Calculated properties

crystal & functional & remark & result \\
\hline
cubic MgCu$_2$ (111) on a cubic Cu (100) substrate, fit 4 & r2SCAN+rVV10 & - & work of separation 3.16 J/m2; minimum distance across the interface d$_{min}$ 2.30 Å; contact potential difference Φ(MgCu$_2$) − Φ(Cu) -0.120 eV \\
Ta(110) on Sr-ended SrHfO3(101) (orthorhombic perovskite structure) & r2SCAN+rVV10 & - & interfacial distance 2.44 Å \\
Zn0.6875Cd0.3125Se/Zn0.5625Cd0.4375Se0.75Te0.25 on Zn0.5625Cd0.4375Se0.75Te0.25(001) & HSE06+SOC & - & E$_c$(Zn$_{0.5625}$Cd$_{0.4375}$Se$_{0.75}$Te$_{0.25}$) - E$_c$(Zn$_{0.6875}$Cd$_{0.3125}$Se) 0.0157 eV; E$_v$(Zn$_{0.6875}$Cd$_{0.3125}$Se) - E$_v$(Zn$_{0.5625}$Cd$_{0.4375}$Se$_{0.75}$Te$_{0.25}$) -0.230 eV; calculated band gap E$_g$ of Zn$_{0.6875}$Cd$_{0.3125}$Se 1.74 eV; calculated band gap E$_g$ of Zn$_{0.5625}$Cd$_{0.4375}$Se$_{0.75}$Te$_{0.25}$ 1.53 eV \\
a-SiO$_2$/a-HfO$_2$ interface with Nb–Zr oxide interlayer (cation ratio 75:25) & r2SCAN meta-GGA & a learned potential made the glass & gate threshold voltage shift -0.156 V; increase in stack thickness 3.19 Å; formation energy per cation from the crystalline oxide 0.098 eV \\
rhombohedral RbTmO$_2$ (0001) on a tetragonal SnO$_2$ (101) substrate & r2SCAN+rVV10 & - & work of separation 0.629 J/m2; minimum distance across the interface d$_{min}$ 2.97 Å; dipole-induced potential shift at the interface -4.11 eV \\
film of Cu$_3$Au (111) on La-ended La$_2$SiO$_5$ (010) (X1 oxyorthosilicate structure) & r2SCAN+rVV10 & - & interfacial distance 1.86 Å \\
cubic Ca$_3$PN (100) on a cubic BaZrO$_3$ (100) substrate & r2SCAN+rVV10 & - & work of separation 1.87 J/m2; minimum distance across the interface d$_{min}$ 1.92 Å; dipole-induced potential shift at the interface 0.00967 eV \\
film of orthorhombic RuAl$_2$ (111) on tetragonal SnO$_2$ (110) & r2SCAN+rVV10 with HSE06 band edges & - & E$_v$(RuAl$_2$) - E$_v$(SnO$_2$) 3.69 eV; E$_c$(RuAl$_2$) - E$_c$(SnO$_2$) 1.43 eV \\